Calculated properties

Within transition-state theory on rev-vdW-DF2//r²SCAN+rVV10, bis(cyclopentadienyl)dimethylhafnium adsorbed on a full inhibitor layer of 3-hexyne (bound by hexyne → C6H9* + ½ H2; 3.4 per nm²) on clean W(110) (1.48 nm² surface unit cell) (remark: not checked against measurements; with estimated vibrations) is found to have a log10 of the rate constant of molecular desorption in s⁻¹ (150 °C) of 12.9. Within transition-state theory on r²SCAN+rVV10, a full inhibitor layer of imidazole (bound by imidazole → imidazole*) on amorphous Al2O3 with 7.2 OH/nm² (supercell area 1.11 nm², surface density 1.8 molecules per nm²) (remark: this method missed its lab check on layers' densities and losses; one more molecule would fit; one patch of a glass that a learned potential made; the slab has a lower form) is found to have a log10 of the rate constant of molecular desorption in s⁻¹ (150 °C) of 5.5, a log10 of the rate constant of molecular desorption in s⁻¹ (250 °C) of 7.7, a log10 of the rate constant of molecular desorption in s⁻¹ (350 °C) of 9.3 and a log10 of the rate constant of molecular desorption in s⁻¹ (450 °C) of 10.3. Si2Cl6 adsorbed on a full inhibitor layer of (dimethylamino)trimethylsilane (bound by SiMe3(NMe2) + H* → SiC3H9* + C2H7N; 0.7 per nm²) on methylated amorphous SiO2 with 2.8 Si-CH3/nm² and 1.4 OH/nm² (model of SiOCH) (1.45 nm² surface unit cell) was studied in transition-state theory on ωB97M-V//r²SCAN+rVV10 (remark: not checked against measurements; one patch of a glass that a learned potential made; the slab may have a lower form; with estimated vibrations), where its log10 of the rate constant of molecular desorption in s⁻¹ (250 °C) equals 12.7. Within transition-state theory on r²SCAN+rVV10, (benzene)(1,3-cyclohexadiene)ruthenium adsorbed on a full inhibitor layer of acetylacetone (enol) (bound by Hacac → C5H7O2* + ½ H2; 3.4 per nm²) on bare TiN(100) slab (1.78 nm² surface unit cell) (remark: not checked against measurements; its electronic state is in doubt; with estimated vibrations) is found to have a log10 of the rate constant of molecular desorption in s⁻¹ (150 °C) of 11.9. H2 adsorbed on amorphous MoO3 with 4.1 OH per nm² (a model of molybdenum's native oxide), carrying the product of O-H* + MoO2Cl2 → O-MoO2Cl* + HCl (1.46 nm² surface unit cell) was studied in transition-state theory on optB88-vdW//r²SCAN+rVV10 (remark: not checked against measurements; one patch of a glass that a learned potential made; the precursor's own reaction is doubtful), where its log10 of the rate constant of molecular desorption in s⁻¹ (150 °C) equals 11.9, its log10 of the rate constant of molecular desorption in s⁻¹ (250 °C) equals 11.9, its log10 of the rate constant of molecular desorption in s⁻¹ (350 °C) equals 11.8 and its log10 of the rate constant of molecular desorption in s⁻¹ (450 °C) equals 11.7. Within transition-state theory on optB88-vdW//r²SCAN+rVV10, MoCl5 adsorbed on a full inhibitor layer of butylphosphonic acid (bound by BuPO3H2 + OH* → PC4H10O3* + H2O; 3.3 per nm²) on amorphous HfO2 with 6.7 OH/nm² (1.19 nm² surface unit cell) (remark: not checked against measurements; one patch of a glass that a learned potential made; the adsorbed precursor has a lower state, perhaps behind a barrier; with estimated vibrations) is found to have a log10 of the rate constant of molecular desorption in s⁻¹ (250 °C) of 10.6, a log10 of the rate constant of molecular desorption in s⁻¹ (400 °C) of 11.9 and a log10 of the rate constant of molecular desorption in s⁻¹ (550 °C) of 12.8. Tricarbonyl(trimethylenemethane)ruthenium adsorbed on a full inhibitor layer of benzotriazole (bound by benzotriazole → C6H4N3* + ½ H2; 4.7 per nm²), less one molecule per cell, on clean Cu(111) (1.48 nm² surface unit cell) was studied in transition-state theory on optB88-vdW//r²SCAN+rVV10 (remark: not checked against measurements; with estimated vibrations), where its log10 of the rate constant of molecular desorption in s⁻¹ (150 °C) equals 10.1, its log10 of the rate constant of molecular desorption in s⁻¹ (250 °C) equals 11.6 and its log10 of the rate constant of molecular desorption in s⁻¹ (350 °C) equals 12.5. SiH3Cl adsorbed on Cl-capped silicon (100)-(2×1) surface, one Cl on each atom of the dimers (1.18 nm² surface unit cell) was studied in transition-state theory on optB88-vdW//r²SCAN+rVV10 (remark: not checked against measurements), where its log10 of the rate constant of molecular desorption in s⁻¹ (150 °C) equals 12.8. HfI4 adsorbed on a full inhibitor layer of (dimethylamino)trimethylsilane (bound by SiMe3(NMe2) → SiC5H14N* + ½ H2; 1.9 per nm²) on clean Ru(0001) (1.57 nm² surface unit cell) was studied in transition-state theory on optB88-vdW//r²SCAN+rVV10 (remark: not checked against measurements; with estimated vibrations), where its log10 of the rate constant of molecular desorption in s⁻¹ (150 °C) equals 12.6. H2 adsorbed on a full inhibitor layer of (dimethylamino)trimethylsilane (bound by SiMe3(NMe2) + H* → SiC3H9* + C2H7N; 2.0 per nm²) on β-Si3N4(0001) with mixed OH/NH termination (6.0 and 6.0 groups per nm², respectively) (1.50 nm² surface unit cell) was studied in transition-state theory on ωB97M-V//r²SCAN+rVV10 (remark: r2SCAN+rVV10 missed its lab check on layers' densities and losses; the slab has a lower form), where its log10 of the rate constant of molecular desorption in s⁻¹ (150 °C) equals 12.3, its log10 of the rate constant of molecular desorption in s⁻¹ (250 °C) equals 12.1, its log10 of the rate constant of molecular desorption in s⁻¹ (350 °C) equals 12.0 and its log10 of the rate constant of molecular desorption in s⁻¹ (450 °C) equals 12.0. Tetrakis(dimethylamido)zirconium adsorbed on a full inhibitor layer of acetic acid (bound by AcOH + OH* → C2H3O2* + H2O; 4.5 per nm²), less one molecule per cell, on hydroxylated m-ZrO2(-111) with 4.5 bridging OH/nm² (1.33 nm² surface unit cell) was studied in transition-state theory on rev-vdW-DF2//r²SCAN+rVV10 (remark: not checked against measurements; with estimated vibrations), where its log10 of the rate constant of molecular desorption in s⁻¹ (150 °C) equals 12.9. Within transition-state theory on r²SCAN+rVV10, bis(ethylcyclopentadienyl)ruthenium adsorbed on a full inhibitor layer of butanal (bound by butanal → C4H7O* + ½ H2; 5.9 per nm²) on clean Mo(110) (1.54 nm² surface unit cell) (remark: not checked against measurements; with estimated vibrations) is found to have a log10 of the rate constant of molecular desorption in s⁻¹ (150 °C) of 12.2.